| compound | space group | system | functional | remark | formation energy [eV] |
|---|---|---|---|---|---|
| tetragonal CrPd$_2$Au | P4/mmm | neutral gold-on-palladium antisite (Au$_\text{Pd}$), 32-atom supercell, elemental reference states | vdW-DF-C09 | doubtful: it includes the strain energy of another functional's geometry | 0.1 |
| monoclinic Sr$_2$MgPoO$_6$ | C2/m | neutral strontium monovacancy (V$_\text{Sr}$), 30-atom supercell, elemental reference states | r²SCAN | - | 10.2 |
| tetragonal CaAuBi$_2$ | P4/nmm | neutral gold monovacancy (V$_\text{Au}$), 32-atom supercell, elemental reference states | r²SCAN+D3(BJ)-ATM | - | 0.4 |
| Hf4ZrSSe9 | P3m1 | neutral Zr-on-Hf antisite (site 4 of 4), 45-atom cell, from the pure elements | r²SCAN+D3(BJ) | - | -0.1 |
| Sn3SbBi3 | P-1 | neutral Bi vacancy (next to 2 Bi, 1 Sb and 3 Sn), 28-atom cell, from the pure elements | optB88-vdW | doubtful: it includes the strain energy of another functional's geometry | -0.1 |
| tetragonal ScPd$_2$In$_7$ | I4/mmm | neutral interstitial carbon (C$_\text{i}$), 30-atom supercell, elemental reference states | r²SCAN+D3(BJ)-ATM | doubtful: it includes the strain energy of another functional's geometry | 1.7 |
| KHg2AlS4 | I222 | neutral Hg-on-Al antisite, 32-atom cell, from the pure elements | PBEsol+D3(BJ) | doubtful: it includes the strain energy of another functional's geometry | 3.5 |
| trigonal Ga$_4$NP$_2$As | P3m1 | neutral gallium-on-arsenic antisite (Ga$_\text{As}$), 32-atom supercell, elemental reference states | HSE | doubtful: it includes the strain energy of another functional's geometry | 1.8 |
| monoclinic Ti$_3$SiO$_8$ | Pm | neutral oxygen monovacancy (V$_\text{O}$) (site 3 of 8), 24-atom supercell, elemental reference states | MACE-MPA-0 (machine-learned potential) | - | 5.5 |
| cubic RuPd$_7$ | Fm$\bar{3}$m | neutral interstitial oxygen (O$_\text{i}$), 32-atom supercell, Ru-rich conditions | HSE | doubtful: it includes the strain energy of another functional's geometry | 0.4 |
| YbIr2 | Fd-3m | neutral Yb vacancy, 24-atom cell, Yb-rich | r²SCAN | - | 4.7 |
| tetragonal Sc$_2$PtPd | P4/mmm | neutral palladium monovacancy (V$_\text{Pd}$), 32-atom supercell, elemental reference states | r²SCAN-L | doubtful: it includes the strain energy of another functional's geometry | 1.7 |
| C14 Laves phase ScTc2 | P63/mmc | neutral Tc vacancy (6-fold site), 36-atom cell, Sc-rich | HSE | doubtful: it includes the strain energy of another functional's geometry | 2.6 |
| rhombohedral Hf$_2$AlN | R$\bar{3}$m | neutral hafnium monovacancy (V$_\text{Hf}$), 28-atom supercell, elemental reference states | optB86b-vdW | doubtful: it includes the strain energy of another functional's geometry | 2.7 |
| tetragonal Cs$_3$MnI$_5$ | I4/mcm | neutral cesium monovacancy (V$_\text{Cs}$) (11-fold site), 36-atom supercell, elemental reference states | HSE | doubtful: it includes the strain energy of another functional's geometry | 4.6 |
| rhombohedral Na$_2$CdSnBr$_6$ | R3 | neutral native bromine interstitial (Br$_\text{i}$), 30-atom supercell, elemental reference states | HSE | - | 0.6 |